{"formula": "Y2SH4", "sg": "R-3m", "xc": "r²SCAN+SOC", "enthalpy of formation [eV/atom]": -1.20}
{"formula": "NiBa2Si3", "sg": "Pmm2", "xc": "SevenNet-l3i5 (machine-learned potential)", "shear modulus (VRH average) [GPa]": 22.53, "VRH-averaged elastic modulus E [GPa]": 59.35, "ν_VRH": 0.317, "polycrystalline P-wave velocity [km/s]": 4.259, "transverse wave speed c_T in a polycrystalline solid [km/s]": 2.204, "elastic Debye temperature θ_D [K]": 251.5}
{"formula": "NbAg3S4", "sg": "P-43m", "xc": "HSE06", "computed smallest valence-to-conduction band gap at the same k-point [eV]": 2.941}
{"formula": "Al2Ag2Mg", "sg": "C2/m", "case": "at 3 gigapascals", "xc": "HSE06", "remark": "without LO-TO splitting", "maximum zone-center phonon frequency (no LO-TO splitting) [1/cm]": 342}
{"formula": "AuMoTi2", "sg": "Fm-3m", "xc": "sX-LDA", "computed E_gap [eV]": 0.00}
{"formula": "MoAlB4", "sg": "P6/mmm", "case": "-0.8% uniaxial strain along [1-100]", "xc": "r²SCAN", "N(E) within ~0.2 eV of E_F [states/eV per atom]": 0.368, "E(ε) − E(0) [meV per atom]": 0.972, "tension-positive uniaxial stress [GPa]": -4.429}
{"formula": "LGSe (LiGaSe2)", "sg": "P3m1", "xc": "PET-OMat-S (machine-learned potential)", "enthalpy of formation [eV/atom]": -0.82}
{"formula": "Pb7S2Se2Te3", "sg": "R-3m", "xc": "r²SCAN", "harmonic mean of the directional hole effective masses [mₑ]": 0.151}
{"formula": "Sc2N", "sg": "I41/amd", "xc": "HSE06", "enthalpy of formation [eV/atom]": -1.35}
{"formula": "Li3VTe4", "sg": "P-43m", "xc": "HSE06", "computed E_gap [eV]": 1.84}
{"formula": "ordered AlP0.8Sb0.2", "sg": "Cm", "xc": "GGA-PBEsol", "remark": "doubtful", "electron effective mass [mₑ]": 0.32}
{"formula": "CaSb2TiO6", "sg": "R3", "xc": "MS1", "harmonic mean of the directional hole effective masses [mₑ]": 3.813}